Computed values

| compound | space group | case | theory | density of states within about 0.2 eV of the Fermi level [states/eV per atom] | energy relative to the unstrained cell [meV/atom] | mean in-plane stress, positive in tension [GPa] |
|---|---|---|---|---|---|---|
| Hg<sub>2</sub>ZnSb<sub>2</sub> | P3m1 | biaxially strained by -0.5% in the (0001) plane | TM | 0.378 | 1.112 | -0.266 |